* wurtzite SiGe [P63mc]: Tersoff (force field) Voigt–Reuss–Hill shear modulus 56.95 GPa, modulus of elasticity (Hill average) 140.1 GPa, ΔE (vs. P3m1 phase) 1.14 meV per atom
* La4SbBi3 [No. 221]: PET-MAD-S 1.6 (machine-learned potential) Voigt–Reuss–Hill shear modulus 24.44 GPa, modulus of elasticity (Hill average) 61.02 GPa, elastic constant C11 100.3 GPa, elastic constant C12 10.44 GPa, elastic constant C44 15.86 GPa, ν (Hill average) 0.248